First-principles data

SOGGA11 run on tetragonal CaNi4Sb2 (P42/mnm), neutral nickel vacancy, 28-atom supercell, elemental reference states (remark: doubtful: it includes the strain energy of another functional's geometry) finished: formation energy = 0.7 eV
HISS run on Ca2PdCuAl4 (Amm2), (010) surface, 6.2 Å film finished: work function = 3.6 eV
r2SCAN meta-GGA run on orthorhombic Al4Ca2CuGa3 (C222), germanium dopant on a gallium site (5-fold site), 1 in every 9 substituted finished: substitution energy = 0.1 eV
r2SCAN meta-GGA run on BaSrCdAs2 (Cmc21), (100) surface, 9.0 Å film finished: surface energy = 0.9 J/m2
DFT (PBEsol) run on tetragonal Ge3Hf8Ni (P422) (remark: doubtful) finished: density of states within about 0.4 eV of the Fermi level = 0.794 states/eV per atom
DFT (PBEsol) run on orthorhombic chromium antimony triselenide (Pnma), tin dopant on an antimony site, 1 in every 8 substituted finished: substitution energy = -0.2 eV
DFT (PBEsol) run on orthorhombic Hg4S2SeTe (Amm2) finished: formation energy = -0.2 eV/atom
r2SCAN+rVV10 run on Ti2CoZn (P4/mmm), (110) surface, 8.5 Å film finished: work function = 4.4 eV
GAM run on orthorhombic barium orthogermanate (Ama2) (remark: doubtful: it includes the strain energy of another functional's geometry) finished: formation energy = -2.2 eV/atom
DFT (PBEsol) run on tetragonal tin arsenide (I4mm), (100) surface plane, slab thickness = 5.9 Å finished: surface energy = 0.7 J/m2
r2SCAN meta-GGA run on tetragonal Mo5TaW2 (I4/mmm), neutral tungsten-on-tantalum antisite, 32-atom host supercell finished: mean outward shift of the defect site's first shell of neighbours = -0.019 Å, largest shift of a host atom = 0.019 Å
r2SCAN+rVV10 run on rhombohedral CCr2N4Ti3 (R3m), tin dopant on a titanium site (site 3 of 3), 1 in every 12 substituted finished: density of states within about 0.4 eV of the Fermi level = 0.287 states/eV per atom, spin polarisation near the Fermi level = -6.11 %, net spin moment of the cell = 20.14 μB, largest spin moment on one atom = 2.485 μB
DFT-LDA run on CsCl-type RhIn (Pm-3m) finished: density of states within about 0.4 eV of the Fermi level = 0.522 states/eV per atom
PET-OMat-S (machine-learned potential) run on hexagonal NiRu2Sc3Sn3 (P-62m), (10-10) surface plane, slab thickness = 19.2 Å finished: surface energy = 1.4 J/m2
v2-sregTM run on monoclinic AsGePZn (Cc) (remark: doubtful) finished: electron effective mass = 0.22 m_e
r2SCAN meta-GGA run on monoclinic Pb8S3Se3Te2 (Pm), indium dopant on a lead site (site 1 of 8), 1 in every 16 substituted finished: lattice constant a = 7.535 Å, lattice constant b = 4.374 Å, lattice constant c = 14.52 Å, mean distance from the doped site to its 6 nearest neighbours = 2.996 Å, change in volume per atom = -0.542 %